{"formula": "gas-phase reaction MoCp(allyl)(CO)2 + NH3 → Mo(allyl)(NH2)(CO)2 + CpH", "xc": "ωB97M-V//PBE0-D3(BJ)", "remark": "not checked against measurements; the barrier from the reactants' complex may be much higher", "enthalpy of activation, ΔH‡, at T = 298 K for a single step, with separated reactants as the zero of enthalpy [kJ mol⁻¹]": 219.7, "GTS − ΣG(separated reactants) at 298 K and 1 bar, one step [kJ mol⁻¹]": 264, "GTS − ΣG(separated reactants) at 500 K and 1 bar, one step [kJ mol⁻¹]": 295, "GTS − ΣG(separated reactants) at 700 K and 1 bar, one step [kJ mol⁻¹]": 326}
{"formula": "gas-phase reaction RuCp2 + SiCl(OSiH3)3 → RuCpCl + Si(OSiH3)3(cyclo[CHCHCHCHCH])", "case": "second reactant: a molecular model of a chloride; surface modeled: silica", "xc": "PBE0-D3(BJ)//ωB97X-D3(BJ)", "remark": "not checked against measurements; the saddle lies below the separated products", "singlet TS enthalpy relative to isolated reactants (T = 298 K) [kJ mol⁻¹]": 211.5}
{"formula": "gas-phase reaction Zr(NMe2)4 + HF → ZrF(NMe2)3 + HNMe2", "xc": "PBE0-D3(BJ)", "remark": "not checked against measurements; the reactants first form a complex; the barrier from the reactants' complex may be much higher", "enthalpy of activation, ΔH‡, at T = 298 K for a single step, with separated reactants as the zero of enthalpy [kJ mol⁻¹]": -55.0, "single-step activation entropy from isolated reactants at T = 298 K, p = 1 bar [J/(mol K)]": -152}
{"formula": "gas-phase reaction Al(N(CH3)2)2(acac) → Al(CH3C(O)CHC(CH2)O)(N(CH3)2) + HN(CH3)2", "case": "acac: acetylacetonate", "xc": "RPBE//PBE0-D3(BJ)", "remark": "the same calculation in ωB97M-V missed its lab check on main-group barriers; the saddle lies below the separated products", "activation enthalpy of an individual reaction step at 298 K [kJ mol⁻¹]": 126.7}
{"formula": "gas-phase reaction ZnCl(OtBu) → ZnCl(OH) + Me2C=CH2", "xc": "PBE0-D3(BJ)", "remark": "not checked against measurements", "single-step barrier height in enthalpy at 298 K [kJ mol⁻¹]": 235.3, "one-step activation entropy at 298 K and 1 bar [J/(mol K)]": 10}
{"formula": "gas-phase reaction HfCl4 + H2S → HfCl3(SH) + HCl", "xc": "ωB97M-V//PBE0-D3(BJ)", "remark": "not checked against measurements; the barrier from the reactants' complex may be much higher", "enthalpy of activation, ΔH‡, at T = 298 K for a single step, with separated reactants as the zero of enthalpy [kJ mol⁻¹]": 67.8, "GTS − ΣG(separated reactants) at 298 K and 1 bar, one step [kJ mol⁻¹]": 108, "GTS − ΣG(separated reactants) at 500 K and 1 bar, one step [kJ mol⁻¹]": 135, "GTS − ΣG(separated reactants) at 700 K and 1 bar, one step [kJ mol⁻¹]": 162}
{"formula": "gas-phase reaction As(NMe2)3 → AsH(NMe2)2 + MeN=CH2", "xc": "ωB97M(2)//PBE0-D3(BJ)", "remark": "not checked against measurements", "single-step barrier height in enthalpy at 298 K [kJ mol⁻¹]": 323.9}
{"formula": "gas-phase reaction MoOF4 + cyclo[NHSiH2NHSiH2] → Mo(cyclo[NSiH2NHSiH2])(OH)F4", "case": "second reactant: a molecular model of a silazane ring of two Si; surface modeled: silicon nitride", "xc": "ωB97M-V//ωB97X-D3(BJ)", "remark": "not checked against measurements; a structure keeps a stray imaginary mode", "singlet TS enthalpy relative to isolated reactants (T = 298 K) [kJ mol⁻¹]": 136.3}
{"formula": "reaction of SiHCl3 with CH3OH to form SiCl3OCH3 and H2 in the gas phase", "xc": "r2SCAN-D4//ωB97X-D3(BJ)", "remark": "the same calculation in ωB97M-V missed its lab check on activation energies", "singlet TS enthalpy relative to isolated reactants (T = 298 K) [kJ mol⁻¹]": 100.6}
{"formula": "gas-phase reaction GaH2(OtBu) → GaH + tBuOH", "xc": "ωB97M-V//PBE0-D3(BJ)", "remark": "not checked against measurements", "single-step barrier height in enthalpy at 298 K [kJ mol⁻¹]": 231.7, "activation Gibbs energy ΔG‡ at 298 K and 1 bar for a single step [kJ mol⁻¹]": 229, "activation Gibbs energy ΔG‡ at 500 K and 1 bar for a single step [kJ mol⁻¹]": 227, "activation Gibbs energy ΔG‡ at 700 K and 1 bar for a single step [kJ mol⁻¹]": 227}
{"formula": "the gas-phase oxidative addition RhCl3 + HCl → RhHCl4", "xc": "r2SCAN-D4//ωB97X-D3(BJ)", "remark": "the same calculation in ωB97M-V missed its lab check on activation energies; a ground state's spin is unsure", "H(TS) − H(separated reactants) at 298 K on the triplet (S = 1) surface [kJ mol⁻¹]": 56.7}
{"formula": "exchange reaction SiCl4(g) + Al(C2H5)3(g) → SiCl3CH2CH3(g) + Al(C2H5)2Cl(g)", "xc": "PW6B95-D3(BJ)//ωB97X-D3(BJ)", "remark": "not checked against measurements", "singlet TS enthalpy relative to isolated reactants (T = 298 K) [kJ mol⁻¹]": 60.2}